Computed values

Within PBE+D3(BJ), a neutral S interstitial in 2H-SnS2 in P-3m1 (under +1% of biaxial strain in the (0001) plane, 27-atom cell) is found to have a largest shift of a host atom of 0.612 Å.